First-principles data

formula; space group; case; method; remark; result; experiment
transition state for the gas-phase protolysis reaction Ta(CH3)3Cl2 + HI → Ta(CH3)2Cl2I + CH4; -; singlet path; ωB97X-D3(BJ); -; "magnitude of the imaginary frequency 243 cm-1; total Hirshfeld charge on the first reactant's atoms 0.01 e"; -
polar orthorhombic (Pca21) ZrO2 with Sc on 6.25% of the cation sites and W on 3.12% of the cation sites; -; stress-free, one quasi-random Zr29Sc2WO64 cell, single domain, axis 1 the long one and 3 along the polarization as counted from fluorite; HSE06; not checked against measurements; "elastic constant C44 87 GPa; elastic constant C55 75 GPa; elastic constant C66 116 GPa"; -
Mo(110) (clean); -; "band of the twist of CH2 bonded to C and Ru (mixed with the rock of CH2 bonded to C and Ru; the lower in wavenumber of 2 such; one mode per cell) at the reacting site after the step Ru(dmbd)(CO)3 → Ru(dmbd)(CO)2* + CO* (dmbd = 2,3-dimethylbutadiene), 1.1 nm² cell"; PBEsol; "not checked against measurements; the product may have lower forms"; infrared intensity (per cell, field normal to the surface) 0.8 km/mol; -
Ge4SeS3; P-1; Mo on Ge's site, an ordered alloy, on the 2i site with 3 S neighbours at a mean 2.44 Å; r2SCAN+rVV10 with HSE06 band edges; less sure for a partly filled d or f shell; "transition level above valence band (+1/0) 0.71 eV; transition level below conduction band (+1/0) 0.90 eV"; -
rock-salt PbSe; Fm-3m; W on Pb's site; DD-RSH-CAM; "a charge may not be stable; this method missed its lab check on levels"; "zero phonon line (electron capture at charge +2) 0.37 eV; relaxation energy (electron capture at charge +2) 0.22 eV; mean phonon energy (electron capture at charge +2) 17 meV; lower bound on the Huang Rhys factor (electron capture at charge +2) 13.1; classical barrier to nonradiative capture (electron capture at charge +2) 0.02 eV"; -
cubic cobalt metal (Co); Fm-3m, cubic; (501) face, unreconstructed, vicinal to (100); PBEsol; not checked against measurements; surface energy 3.10 J/m2; Co (Fm-3m): mean surface energy = 2.282 J/m² (high temperature, near melting point)
hexagonal lanthanum sesquioxide; P-3m1, trigonal; Cu replacing La (CuLa), charge +1, spin 1/2, about C1 symmetry, nucleus: La with 7 O at 2.29 to 2.70 Å, 2.68 Å from the atom with the most spin; DD-PBE0 on HSE06 geometries; a lower, rearranged state exists; net spin on the atom (in its Voronoi cell) 0.012 electrons; -
amorphous In-Zn oxide (In:Zn = 1:3); -; "In atom (bonded to 6 O; 3.99 Å from the defect) at interstitial H (charge -1; as H on metal; nearest metals Zn at 1.6 Å, Zn at 1.7 Å, Zn at 2.7 Å, In at 2.9 Å and Zn at 3.2 Å)"; r²SCAN; "not checked against measurements; a learned potential made the glass; usually not the lowest form at this charge; includes a lasting rearrangement of the glass; without the cell's charged background, about 0.2 eV higher per unit of positive charge; with the core hole its sign may differ"; "initial-state In 1s binding-energy shift (relative to its element's mean in the defect-free film) -0.36 eV; initial-state In 1s binding-energy shift (relative to the same atom without the defect) -0.07 eV"; -
InGaZnO4 (amorphous, surface OH: 6.9 nm⁻²); -; "band of the Si-H stretch of SiH3 bonded to O (the 3rd highest in wavenumber of 3 such; one mode per cell) at the reacting site after the step O-H* + SiH3(NiPr2) → O-SiH3* + HNiPr2, 1.2 nm² cell"; r2SCAN+rVV10; "one small patch, and a learned potential made the glass; the product may have lower forms"; "mean length of the stretching bonds 1.499 Å; Cartesian force constant between the bond's two atoms (along the bond) 14.6 eV/Å²"; -
oxidative attack of H2SO5 on the Ge–Si bond of the GeH(SiH3)2–SiH3 cluster model of SiGe in water; -; 3 further explicit waters, etchant at 1 mol/L, its parts already together, one-step oxidation; ωB97M-V/SMD//B3LYP-D4; "this method missed its lab check; probably too high, as this functional overestimates saddles with a long O-O bond"; electronic energy of the transition state relative to the separated reactants (Ge-O forms, Si-O forms, Ge-Si breaks, O-O breaks and H transfer) 88.7 kJ/mol; -
α-cristobalite SiO2(101) with 4.9 single silanols per nm²; -; "band of the rock of CH3 bonded to Si (mixed with the antisymmetric Si-C stretch of CH3 bonded to Si; the 2nd highest in wavenumber of 3 such; 2 modes per cell) at the reacting site after the step O-H* + SiMe3(NMe2) → O-SiMe3* + HNMe2, 1.6 nm² cell"; PBEsol; "not checked against measurements; the product may have lower forms; rough, from few k-points"; infrared intensity (per cell, summed over both in-plane directions) 110 km/mol; -
a free-standing (111) film of 6 cation layers cut from cubic (fluorite, Fm-3m) CeO2; -; 1×2 cell, bare, doped with 2 Y for Ce and 1 O vacancy per 102 Å² cell, dopants in the second cation layer; r2SCAN+rVV10; not checked against measurements; "mean change on doping in the bond vectors of cation layer 1 (counted from the face near the dopants) 0.25 Å; mean change on doping in the bond vectors of cation layer 2 (counted from the face near the dopants) 0.13 Å; mean change on doping in the bond vectors of cation layer 3 (counted from the face near the dopants) 0.03 Å; mean change on doping in the bond vectors of cation layer 4 (counted from the face near the dopants) 0.01 Å; mean change on doping in the bond vectors of cation layer 5 (counted from the face near the dopants) 0.00 Å; mean change on doping in the bond vectors of cation layer 6 (counted from the face near the dopants) 0.00 Å"; -